Q: What does a mean-field microkinetic model on optB88-vdW//rev-vdW-DF2 (worse than guessing on published processes) give for thermal atomic layer deposition of MoSi$_2$ on the Si-terminated (10$\bar{1}$1) surface of hexagonal MoSi$_2$ using MoBr$_4$ followed by SiH$_3$CH$_3$ (doses: 10 Pa for 2 s then 100 Pa for 10 s, with 5 s purges) (remark: this model missed its lab check; growth from the precursor alone may be false; some by-products' volatility is assumed; saturation is unsure, as dense layers rebuild the surface; self-limited growth, off the film's composition, with solid C favoured)?
A: The net Mo growth per cycle (200 °C) is 0.39 atoms/nm², the net Si growth per cycle (200 °C) is 0.13 atoms/nm², the net Mo growth per cycle (300 °C) is 4.6 atoms/nm² and the net Si growth per cycle (300 °C) is 0.14 atoms/nm².

Q: What does a mean-field microkinetic model on r²SCAN+rVV10//rev-vdW-DF2 (worse than guessing on published processes) give for thermal ALD of Mo on Mo(111) from MoOCl4, then Al(CH3)3 (doses: 10 Pa for 2 s then 100 Pa for 10 s, with 5 s purges) (remark: this model missed its lab check; a real surface may go on oxidising; saturation is unsure, as dense layers rebuild the surface; no growth of Mo, with solid C favoured; that may be false, as this functional puts deposition too far uphill)?
A: The net Mo growth per cycle (100 °C) is 0.010 atoms/nm².